rev-vdW-DF2 gives the manganese iron telluride MnFeTe$_2$ (P-4m2, #115) a lattice parameter a of 3.650 Å, a unit-cell edge length c of 6.470 Å, a theoretical density of 7.051 g cm⁻³, an average nearest-neighbor distance of 2.573 Å and a mean layer spacing of 6.470 Å.

LDA predicts that an aluminum atom occupying a zinc lattice site (site 2 of 3) in ordered Cd$_{0.25}$Zn$_{0.75}$O (P3m1, #156) (8.33% Al doping) has a lattice parameter a of 3.239 Å, a unit-cell edge length c of 10.87 Å, an average bond length at the dopant site (4 nearest neighbors) of 1.801 Å and a ΔV$_{atom}$/V$_{atom}$ of -0.329 %.

PBE+D3(BJ) predicts that As substituting for Se in InGa3SeS3 (P3m1) (1 in 4) has a lattice parameter a of 3.729 Å, a unit-cell edge length c of 15.51 Å, an average bond length at the dopant site (3 nearest neighbors) of 2.397 Å and a ΔV$_{atom}$/V$_{atom}$ of -0.932 %.

PBEsol predicts that Zr3Si3N8 (R3) has a lattice parameter a of 9.186 Å and a unit-cell edge length c of 6.701 Å.